Crystal	Space group	Functional	Result
CoAu<sub>2</sub>InO<sub>6</sub>	C2/c	r²SCAN+U	mean net atomic charge of Co from Bader analysis 1.53 e; mean net atomic charge of Au from Bader analysis 1.22 e; mean net atomic charge of In from Bader analysis 1.97 e; mean net atomic charge of O from Bader analysis -0.99 e
CoNi<sub>5</sub>	Amm2	r2SCAN meta-GGA	net magnetization 1.00 T; spin polarization at the Fermi level -78 %
ScZr<sub>2</sub>Cu	I4/mmm	r2SCAN meta-GGA	net magnetization 0.034 T; spin polarization at the Fermi level 3 %
C<sub>12</sub>H<sub>10</sub>Cl<sub>2</sub>N<sub>2</sub>	P-1	r²SCAN+rVV10	mean atoms-in-molecules (AIM) basin volume for C 8.7 Å^3; mean atoms-in-molecules (AIM) basin volume for H 6.3 Å^3; mean atoms-in-molecules (AIM) basin volume for N 16.1 Å^3; mean atoms-in-molecules (AIM) basin volume for Cl 28.2 Å^3
MgIn<sub>2</sub>VO<sub>6</sub>	P1	r²SCAN+U	mean atomic spin moment of vanadium including its induced spin density 1 μB
BaZrAs	P4/nmm	r²SCAN+rVV10	hydrostatic bulk modulus 20.8 GPa
spinel ZnCr2S4	Fd-3m	HSE06 hybrid DFT	theoretical lowest direct bandgap 1.81 eV
La<sub>2</sub>YAlC	P4/mmm	r2SCAN meta-GGA	formation energy per atom -0.3 eV per atom